According to DFT (PBEsol), a substitutional Al impurity at the Ga site in CoGaSn [F-43m, no. 216] (substitution level 1/8) has a substitution energy of -0.25 eV.
At the HSE06 hybrid DFT level, a (010)-oriented Cu₂NiRh surface [C2/m, no. 12] (6.4 Å thick layer) shows a magnetic moment per atom of 0.42 Bohr magnetons per atom.
According to r2SCAN meta-GGA, Ba₂PdSr [Immm, no. 71] has a cell parameter a of 4.632 Å, a unit-cell parameter b of 6.156 Å, a unit cell dimension c of 13.73 Å, a volumetric mass density of 3.976 g cm⁻³, an average nearest-neighbor distance ⟨dNN⟩ of 3.110 Å and a closest atom–atom distance of 3.078 Å.
At the r2SCAN meta-GGA level, neutral Zn on the vanadium site in CuVZn₆ [P4/mmm, no. 123] (supercell size: 32 atoms) (remark: doubtful) shows a mean outward NN displacement Δr around the defect of 0.009 Å and a maximum atomic displacement in the host lattice of 0.119 Å.
According to r2SCAN meta-GGA, a substitutional Re impurity at the Si site in Co₂HfSi₂ [I4/mmm, no. 139] (substitution level 1/10) has a cell parameter a of 3.715 Å, a unit cell dimension c of 9.685 Å, a ⟨dNN⟩ (dopant site, 5-fold coordination) of 2.340 Å and a volumetric strain based on volume per atom of 2.312 %.
According to EAM (force field), Cu₅Fe₂NiPt₂ [Pm, no. 6] has a cell volume per atom of 12.1 Å^3/atom.
At the DSH+SOC level, neutral Cd on the Zn site (site 3 of 3) in Cd₅Se₈Zn₃ [P3m1, no. 156] (supercell size: 48 atoms) shows a calculated widest band gap in the vicinity of the Fermi level of 1.968 eV and a calculated energy of the lowest unoccupied state relative to the highest occupied state of 1.968 eV.
According to DFT (PBEsol), a (11-20)-oriented BiKTe₂ surface [R-3m, no. 166] (6.8 Å thick layer) has a calculated minimum direct energy gap of 0.746 eV.
According to vdW-DF2, La4Se3SO4 [Cm] (remark: doubtful) has a hole conductivity effective mass (directional harmonic mean) of 0.575 m₀.
According to PET-OMAD-S+D3(BJ) (machine-learned potential), HgMgP₄Si₂ [I-4, no. 82] has a Voigt–Reuss–Hill shear modulus of 34.54 GPa, a Young's modulus (Voigt–Reuss–Hill average) of 91.21 GPa, an elastic constant C11 of 122.3 GPa, an elastic constant C12 of 70.25 GPa, an elastic constant C13 of 70.05 GPa and an elastic constant C33 of 101.3 GPa.
According to HSE06 hybrid DFT, neutral In on the Ta site in InTa₃ [Pm-3n, no. 223] (32-site supercell, μ_Ta at the Ta-rich limit) (remark: doubtful: it includes the strain energy of another functional's geometry) has an E_f of -0.60 eV.
At the DFT (PBEsol) level, the (100) surface of TiFe2Co5 [I4/mmm] (9.6 Å film) (remark: doubtful) shows a WF of 4.77 eV.